| compound | theory | remark | ΔH‡ (298 K), one step, relative to separated reactants [kJ/mol] |
|---|---|---|---|
| gas-phase reaction BF3 + NH3 → BF2(NH2) + HF | CCSD(T)//PBE0-D3(BJ) | not checked against measurements; the barrier from the reactants' complex may be much higher | 68.6 |